Crystal & Case & Method & Remark & Mean length of the bonds involved in the stretch [Å] \\
\hline
low-cristobalite SiO2(101) (single-silanol coverage: 4.9 nm⁻²) & band of the O-H stretch of OH bonded to Si (the higher in wavenumber of 2 such; one mode per cell) at the reacting site after the step Zn-O-H* + HfCl4 → Zn-O-HfCl3* + HCl (earlier: ZnMe2 binds at O-H and loses Me as CH4, then H2O replaces the grafted group's Me with OH, releasing CH4), cell covering 1.6 square nanometres & rev-vdW-DF2 & the product may have lower forms & 0.972 \\